1. B6P5As (Cm): GGA-PBEsol hole eff. mass (directional harmonic avg.) 0.277 m_e
2. KAuC2N2 (R-3m): TASK hole eff. mass (directional harmonic avg.) 4.546 m_e
3. C5H12Cl2N4OZn (P-1), at 6 GPa: rVV10 (remark: doubtful: two programs disagree under rVV10) hole eff. mass (directional harmonic avg.) 4.837 m_e
4. Ga2Al2PAs3 (P3m1), under uniaxial strain of -1% in the [0001] direction: PBEsol+D3(BJ) hole eff. mass (directional harmonic avg.) 0.216 m_e, E_strained − E_unstrained 1.020 meV atom⁻¹, σ (uniaxial, tension positive) -1.470 GPa
5. Na2LaYSe4 (P2/m): r2SCAN-L hole eff. mass (directional harmonic avg.) 0.619 m_e
6. Na3SeO4F (I4/mcm): r²SCAN (remark: doubtful) hole eff. mass (directional harmonic avg.) 2.385 m_e
7. HfRuI6 (P-31m): TASK (remark: doubtful) hole eff. mass (directional harmonic avg.) 6.852 m_e
8. InAlS2 (I-42d): TASK hole eff. mass (directional harmonic avg.) 0.661 m_e
9. CsRbCa2Bi2 (P4mm): GGA-PBEsol (remark: doubtful) hole eff. mass (directional harmonic avg.) 2.389 m_e
10. BeCu2GeS4 (Ama2): TM hole eff. mass (directional harmonic avg.) 0.536 m_e
11. Pb3S2Se (P63/mmc): vdW-DF3-opt1 hole eff. mass (directional harmonic avg.) 0.270 m_e
12. Sr2SnO4 (P42/ncm), +1.2% biaxial strain in the (001) plane: r²SCAN (remark: doubtful) hole eff. mass (directional harmonic avg.) 2.115 m_e